{"compound": "W3MoS6Se2", "space_group": "P-6m2", "system": "neutral W vacancy (next to 3 S and 3 Se), 36-atom cell", "method": "rVV10", "remark": "doubtful", "net spin moment of the cell [μB]": 0.215, "largest spin moment on one atom [μB]": 0.047}
{"compound": "Co₄Cr", "space_group": "I4/m", "system": "(001) facet, film thickness 6.9 Å", "method": "PBEsol", "remark": "doubtful", "mean distance to the nearest neighbour [Å]": 2.370, "distance between the film's outermost nuclei [Å]": 5.156, "shortest distance between two atoms [Å]": 2.363}
{"compound": "Np4As3P", "space_group": "Im-3m", "method": "OFR2", "magnetic moment [μB per atom]": 1.95}
{"compound": "Ta₇Se₁₂", "space_group": "C2/m", "system": "substitutional P impurity at the Se site (site 2 of 4), site fraction 1/24", "method": "r²SCAN+D3(BJ)", "substitution energy [eV]": 0.44}
{"compound": "IrCoLaGe₂", "space_group": "I4̄m2", "system": "neutral Co-on-Ge antisite, 25-atom supercell", "method": "r²SCAN", "remark": "doubtful", "density of states within about 0.4 eV of the Fermi level [states/eV per atom]": 0.577, "spin polarisation near the Fermi level [%]": -9.04, "net spin moment of the cell [μB]": 2.38, "largest spin moment on one atom [μB]": 1.978}
{"compound": "BiLa₁₄Mg", "space_group": "P4/mmm", "system": "neutral vacancy on the La sublattice (site 4 of 5), 32-atom supercell", "method": "mBEEF", "density of states within about 0.4 eV of the Fermi level [states/eV per atom]": 1.479}
{"compound": "ordered ZnS₀.₂₅Se₀.₂₅Te₀.₅", "space_group": "R3m", "system": "substitutional Cl impurity at the Se site (site 2 of 2), site fraction 1/6", "method": "MACE-MPA-0 (machine-learned potential)", "substitution energy [eV]": 0.21}
{"compound": "ordered Mg₀.₄Cd₀.₄Hg₀.₂Te", "space_group": "Imm2", "system": "(100) facet, film thickness 6.9 Å", "method": "r²SCAN", "electron affinity [eV]": 3.52}
{"compound": "Ga6AlP6As", "space_group": "R3m", "system": "neutral Ga vacancy (site 4 of 6), 42-atom cell, from the pure elements", "method": "r²SCAN", "remark": "doubtful", "formation energy [eV]": 3.69}
{"compound": "CsCl-type FeCo", "system": "substitutional Sc impurity at the Co site, x_Sc = 12.5%", "method": "HSE06", "density of states within about 0.4 eV of the Fermi level [states/eV per atom]": 0.307, "spin polarisation near the Fermi level [%]": -19.81, "net spin moment of the cell [μB]": 35.42, "largest spin moment on one atom [μB]": 3.215}
{"compound": "CuAgY", "space_group": "I4mm", "system": "(110) facet, film thickness 12.5 Å", "method": "LDA", "density of states within about 0.2 eV of the Fermi level [states/eV per atom]": 0.592}
{"compound": "Pd₅Se", "space_group": "C2/m", "system": "(010) facet, film thickness 10.8 Å", "method": "LDA", "work function [eV]": 5.31}
{"compound": "PtK₂", "space_group": "Fm3̄m", "system": "(110) facet, film thickness 10.6 Å", "method": "PBEsol", "surface energy [J/m²]": 0.26}
{"compound": "Ta5Al6", "space_group": "Cmmm", "method": "EAM (force field)", "remark": "doubtful: it relaxed to a cell whose proportions differ from the given one's by over 8%", "volume [Å³ per atom]": 18.1}
{"compound": "ScPt12Sn3", "space_group": "P4/mmm", "system": "neutral Pt vacancy (site 1 of 5), 32-atom cell, from the pure elements", "method": "HSE06", "remark": "doubtful: it includes the strain energy of another functional's geometry", "formation energy [eV]": 2.43}
{"compound": "HfBa₂S₂Se₂", "space_group": "I4/mmm", "system": "(100) facet, film thickness 12.3 Å", "method": "BEEF-vdW", "calculated smallest direct gap [eV]": 1.075}
{"compound": "ordered Mg₀.₄Cd₀.₄Hg₀.₂Se₀.₂Te₀.₈", "space_group": "C2", "method": "PET-OMat-S+D3(BJ) (machine-learned potential)", "shear modulus (Hill average) [GPa]": 12.55, "Young's modulus (Hill average) [GPa]": 34.16, "highest zone-centre vibration of the computed cell [cm⁻¹]": 282.6, "energy of mixing from Cd4HgSeTe4 and Mg4HgSeTe4 in the I-4 structure [meV/atom]": -0.212, "Poisson's ratio (Hill average)": 0.361, "longitudinal speed of sound in a polycrystal [km/s]": 3.260}
{"compound": "In₂S₃", "system": "substitutional Cl impurity at the S site (site 3 of 3) in a sheet, site fraction 1/12", "method": "vdW-DF2", "remark": "doubtful", "net spin moment of the cell [μB]": 0.307, "largest spin moment on one atom [μB]": 0.056}
{"compound": "NiIr₃", "space_group": "I4/mmm", "system": "(100) facet, film thickness 5.6 Å", "method": "HSE06", "calculated band gap [eV]": 0.00}
{"compound": "ordered MgHfPt₂Sb₀.₅As₁.₅", "space_group": "C2", "method": "PBEsol", "calculated band gap [eV]": 0.00}
{"compound": "Ni₃Ta", "space_group": "P6₃/mmc", "method": "PBEsol", "density of states within about 0.4 eV of the Fermi level [states/eV per atom]": 0.520}
{"compound": "TaPt4", "space_group": "I4/m", "system": "(101) surface, 13.3 Å film", "method": "PBEsol", "density of states within about 0.2 eV of the Fermi level [states/eV per atom]": 0.858}
{"compound": "CoTi₃Si₂", "space_group": "Pnnm", "system": "(001) facet, film thickness 11.2 Å", "method": "HSE06", "remark": "doubtful: it includes the strain energy of another functional's geometry", "surface energy [J/m²]": 2.66}
{"compound": "ordered Hf₀.₅Ti₀.₅Si₂", "space_group": "Pmma", "system": "neutral H interstitial, 48-atom supercell", "method": "r²SCAN", "density of states within about 0.4 eV of the Fermi level [states/eV per atom]": 0.278}